Simulation summary

Task: estimate the HSE06 result for the point defect $\mathrm{Si_{Ga}}$ in monoclinic Ga$_{2}$InScN$_{4}$ (C2/m) (1 in 8).
Answer: theoretical widest DOS gap near the Fermi level E$_{F}$ 2.489 eV and theoretical E$_{gap}$ (HOMO-LUMO) 0.000 eV

Task: estimate the PBEsol result for the point defect $\mathrm{Y_{La}}^{0}$ (next to 8 La and 4 Y) in tetragonal YLa$_{2}$Mg (P4mm) (32-atom cell).
Answer: density of states N(E) averaged over approximately E$_{F}$ ± 0.4 eV 1.255 states/eV per atom

Task: estimate the r²SCAN+SOC result for the point defect $\mathrm{V_{Ta}}^{0}$ (next to 2 As and 4 P) in orthorhombic Nb$_{4}$Ta$_{2}$As$_{3}$P$_{3}$ (Imm2) (48-atom cell, from the pure elements) (remark: doubtful: it includes the strain energy of another functional's geometry).
Answer: defect formation enthalpy ΔH$_{f}$ 3.94 eV

Task: estimate the r²SCAN+SOC result for monoclinic Sc$_{4}$BBr$_{3}$Cl$_{2}$ (C2/m) (remark: doubtful: it includes the strain energy of another functional's geometry).
Answer: E$_{f}$ -1.77 eV/atom

Q: What does PBEsol give for the (311) surface of Cu2O (Pn-3m) (5.1 Å film)?
A: The VBM depth below vacuum is 5.28 eV.
Measurements on Cu2O (Pn-3m) find an ionisation energy of 5.4 eV.

Task: estimate the r²SCAN result for the point defect $\mathrm{Mg_{Ag}}$ (next to 8 Ag and 4 Ga) in tetragonal AlGaAg$_{6}$ (P4/mmm) (1 in 24).
Answer: unit-cell edge length a 4.084 angstrom, cell parameter along the c axis 8.065 angstrom, average distance from the impurity site to the 12 nearest atoms 2.893 angstrom and relative variation of the volume per atom 0.190 %

Task: estimate the r²SCAN result for the point defect $\mathrm{Al_{Ga}}$ in cubic GaZnTi$_{6}$ (Pm-3) (1 in 4).
Answer: density of states N(E) averaged over approximately E$_{F}$ ± 0.4 eV 1.089 states/eV per atom

Q: What does r²SCAN give for the (110) surface of cubic IrMoZrHf (F-43m) (6.9 Å film)?
A: The density of states N(E) averaged over approximately E$_{F}$ ± 0.2 eV is 1.090 states/eV per atom.

Task: estimate the r²SCAN result for trigonal BiGaCsH (P3m1).
Answer: minimum optical phonon frequency ω$_{min}$ at the Γ point (imaginary modes negative) 57.00 cm-1

Task: estimate the r²SCAN result for the (100) surface of orthorhombic ZrSe$_{2}$ (Pca2$_{1}$) (6.7 Å film).
Answer: mean distance to the closest neighbouring atom 2.552 angstrom, separation of the film's two opposite outermost atomic planes 5.584 angstrom and shortest interatomic distance d$_{min}$ 2.459 angstrom

Q: What does LDA give for a neutral Sr-on-Ba antisite in Ba2SrZn (P4/mmm) (32-atom cell)?
A: The density of states N(E) averaged over approximately E$_{F}$ ± 0.4 eV is 0.938 states/eV per atom.

Q: What does MGGAC give for the point defect $\mathrm{Al_{Sn}}$ (site 2 of 4) in a sheet of Sn$_{4}$HfSSe$_{9}$ (12.5% Al) (remark: doubtful)?
A: The cell spin magnetic moment is 0.333 Bohr magnetons and the maximum local spin moment is 0.060 Bohr magnetons.

Q: What does AM05 give for the point defect $\mathrm{Mg_{Ag}}^{0}$ in trigonal ZnAg$_{2}$Y$_{3}$Mg$_{3}$ (P31m) (27-atom cell)?
A: The density of states N(E) averaged over approximately E$_{F}$ ± 0.4 eV is 0.788 states/eV per atom.

Q: What does PET-OMat-S (machine-learned potential) give for orthorhombic PtKCsTe$_{2}$ (Imm2)?
A: The cell volume per atom is 37.1 Å³/atom.

Task: estimate the MS1 result for a neutral Pd vacancy (4-fold site) in La2Pd3TiGe4 (P-4m2) (30-atom cell).
Answer: density of states N(E) averaged over approximately E$_{F}$ ± 0.4 eV 0.496 states/eV per atom

Q: What does LDA give for the (010) surface of monoclinic AlIn$_{2}$As$_{2}$Sb (Cm) (4.3 Å film) (remark: doubtful: it includes the strain energy of another functional's geometry)?
A: The surface formation energy is 0.55 J/m2.